First-principles data

AgGaSnS4 [No. 82]
functional: r2SCAN+rVV10
calculated E_gap: 1.92 eV

Cu2CdSiSe4 [I-42m]
functional: r2SCAN
density: 5.41 g/cm3
energy above the lowest-energy combination of other phases: -2 meV per atom
crystal binding energy relative to isolated atoms: 3.43 eV/atom

Zn2GeS4 [No. 121]
functional: Boltzmann equation in r2SCAN
fractional contribution of intermode tunnelling to κph at T = 300 K from the phonon Boltzmann equation in r2SCAN: 0.65 %
ratio of κL in the most conductive direction to that in the least conductive at 300 K (Boltzmann transport, r²SCAN): 1.61
lattice contribution to the thermal conductivity along the least conducting axis at 300 K, calculated by solving the BTE with the r²SCAN functional: 10.41 W/(m·K)
average relative linewidth ⟨Γ/ω⟩ at 300 K from the r2SCAN phonon Boltzmann equation: 1.36 %
avg. lattice thermal conductivity (LTC) at 300 K with the r2SCAN meta-GGA: 12.54 W/(m·K)

AcHf2N3 [No. 164]
functional: r2SCAN
V/N: 14.0 Å^3/atom

NdBiO2Br2 [P4mm]
functional: r2SCAN
remark: 4f moments left out
net magnetization: 0.00 μB per atom

CaNb2O6 [No. 60]
functional: r2SCAN
net magnetization: 0.00 μB per atom

YAuIn2 [No. 139]
functional: r2SCAN
density: 9.31 g/cm3
energy above the lowest-energy combination of other phases: 34 meV per atom
crystal binding energy relative to isolated atoms: 3.73 eV/atom
density of states at the Fermi energy: 0.33 per eV per atom

Pr3AsSe2(01-13) surface [No. 164]
functional: r2SCAN
surface energy σ: 0.76 J m⁻²

NaGe2N3 [Cmc21]
functional: an optimally tuned hybrid (PBE-based, with a spin-orbit correction)
calculated Eg^dir − Eg (optimally tuned hybrid): 0.12 eV

ThMg4Rh2 [No. 136]
functional: Eliashberg theory (on r2SCAN's linear response, with PBEsol's spin-orbit correction)
Sommerfeld coefficient γ (r2SCAN, SOC-corrected where applicable): 10.54 mJ/(mol K²)
anisotropic Eliashberg Tc (r2SCAN, with any spin-orbit correction): 0.0 K
r2SCAN e-ph coupling parameter λ (incl. SOC correction, if any): 0.37
isotropic Eliashberg Tc (r2SCAN, SOC-corrected where applicable): 0.0 K
twice the first moment of the Eliashberg function α²F(ω): 94 meV²
α²F-weighted log-average phonon energy from r2SCAN, including any correction for SOC: 10.5 meV

NaSbTeO6 [No. 163], temperature: 300, mass of: Sb, mass: 74.9
functional: Boltzmann equation in r2SCAN, with Sb's mass set to 74.9
share of κ_lat due to interband phonon tunnelling at 300 K (r2SCAN, Boltzmann equation, mass substitution on one element): 2.54 %
r2SCAN BTE 4ph share of heat-carrying phonon scattering at T = 300 K with mass substitution on one element: 12.4 %
phonon mean free path at 50% cumulative lattice thermal conductivity at 300 K (BTE, r2SCAN, one element's mass changed): 45.9 nm
κph,a (300 K, r2SCAN BTE, modified mass for one atomic species): 16.79 W/(m·K)
κL along b at 300 K (r2SCAN, phonon BTE, modified mass for one element): 16.79 W/(m·K)
lattice thermal conductivity along the c axis at 300 K (BTE, r2SCAN, one element's mass modified): 1.83 W/(m·K)

SmMg2Ga4(015) surface [No. 71]
functional: r2SCAN
surface energy σ: 0.93 J m⁻²